Computed values

Compound  Case  Method  Remark  (+1/-1) charge transition level above the VBM of monolayer WSe2 [eV]
H_i near the a-Al2O3/1L-WSe2 interface  distance to interface 1 = 4.8 Å, in a-Al2O3, CN(O) = 1 at q = +1, CN(Al) = 2 at q = -1  HISS  one site in one model; includes a wider rearrangement of the stack; its depth differs with its charge; the same calculation in HSE06 missed its lab check  1.70